First-principles data

## RhSi(100)/monoclinic ZrO<sub>2</sub>(11-1) stack
r2SCAN+rVV10 with HSE06 band edges results
remark: this method failed a lab check: a barrier's change between two metals on one substrate
electron barrier: 1.29 eV
hole barrier: 3.91 eV

## HfSiS(001)/Na<sub>2</sub>S(110) stack
r2SCAN+rVV10 with HSE06 band edges results
remark: this method failed a lab check: a barrier's change between two metals on one substrate
electron barrier: 2.30 eV
hole barrier: 1.28 eV

## 1L-Sb<sub>2</sub>Te<sub>3</sub> contacted by PtTe<sub>2</sub>
r2SCAN+rVV10 with HSE06 band edges results
remark: this method failed a lab check: a barrier's change between two contacts, against spectra
electron barrier: -0.0707 eV
hole barrier: 0.805 eV

## Fm-3m Al(100) on Fm-3m NaCl(100)
r2SCAN+rVV10 with HSE06 band edges results
remark: this method failed a lab check: a barrier's change between two metals on one substrate
electron barrier: 2.70 eV
hole barrier: 3.98 eV

## SrMoO<sub>4</sub>(112) (scheelite structure)/Ru(0001) interface
r2SCAN+rVV10 with HSE06 band edges results
electron barrier: 1.00 eV

## 1L-MoSe<sub>2</sub> contacted by Ca<sub>2</sub>N
r2SCAN+rVV10 with HSE06 band edges results
remark: this method failed a lab check: a barrier's change between two contacts, against spectra
electron barrier: 0.534 eV
hole barrier: 1.27 eV

## monoclinic MoO<sub>2</sub>(10-1)/AlSb(110) stack
r2SCAN+rVV10 with HSE06 band edges results
remark: this method failed a lab check: a barrier's change between two metals on one substrate
electron barrier: 0.956 eV
hole barrier: 0.598 eV

## Sc<sub>5</sub>Si<sub>3</sub> on a Ge(110) substrate
r2SCAN with HSE06 band edges results
electron barrier: 0.434 eV
hole barrier: 0.219 eV

## Sc<sub>3</sub>Si<sub>5</sub> on a ZnS(001) substrate
r2SCAN with HSE06 band edges results
remark: this method failed a lab check: a barrier's change between two contacts on one III–V crystal; this method failed a lab check: a barrier's change between two nitrides or other such compounds on Si or Ge
electron barrier: 1.29 eV
hole barrier: 2.07 eV

## SiTe<sub>2</sub>(0001)/ZnO(0001)A stack
r2SCAN+rVV10 with HSE06 band edges results
remark: this method failed a lab check: a barrier's change between two metals on one substrate
electron barrier: -0.0229 eV
hole barrier: 2.54 eV

## IrO<sub>2</sub>(101)/cubic CuI(110) stack
r2SCAN+rVV10 with HSE06 band edges results
remark: this method failed a lab check: a barrier's change between two metals on one substrate
electron barrier: 1.72 eV
hole barrier: 0.838 eV

## 1L-PtTe<sub>2</sub> contacted by Tl(0001)
r2SCAN+rVV10 with HSE06 band edges results
remark: this method failed a lab check: a barrier's change between two contacts, against spectra
electron barrier: 0.545 eV
hole barrier: 0.107 eV

## 1L-GaS contacted by In(001)
r2SCAN+rVV10 with HSE06 band edges results
remark: this method failed a lab check: a barrier's change between two contacts, against spectra
electron barrier: 0.507 eV
hole barrier: 2.77 eV

## CoB(001)/Zn<sub>2</sub>SnO<sub>4</sub>(011) [spinel (111)] stack, coincidence cell 2
r2SCAN+rVV10 with HSE06 band edges results
remark: this method failed a lab check: a barrier's change between two metals on one substrate
electron barrier: 0.259 eV
hole barrier: 2.56 eV

## Pt on a Ga<sub>2</sub>AsP(001) substrate
r2SCAN with HSE06 band edges results
remark: this method failed a lab check: a barrier's change between two contacts on one III–V crystal; this method failed a lab check: a barrier's change between two nitrides or other such compounds on Si or Ge
electron barrier: 1.23 eV
hole barrier: 0.581 eV

## I4/mcm Pt3Ge(101) on P-31m BaSb2O6(11-20)
r2SCAN+rVV10 with HSE06 band edges results
remark: this method failed a lab check: a barrier's change between two metals on one substrate
electron barrier: 1.78 eV
hole barrier: 3.08 eV